With r2SCAN+rVV10, we obtain for GeClF (P21/c) an energy of formation of -1.58 eV per atom.
With r²SCAN, we obtain for LuAuO2 (R-3m) (temperature: 300) a share of the heat-carrying phonons' scattering that is by four-phonon collisions at 300 K by the Boltzmann equation in r2SCAN of 24 % and a free path beyond which half of the heat is carried at 300 K by the Boltzmann equation in r2SCAN of 20.7 nm.
Calculations on AsHfLiSi (P4/nmm, #129) with r²SCAN yield a resistivity at 300 K of a square wire 8 nm wide in r2SCAN of 37.1 μΩ cm.
With HSE06, we obtain for GeP2S6Zn (R3, #146) a calculated least direct gap of 3.13 eV.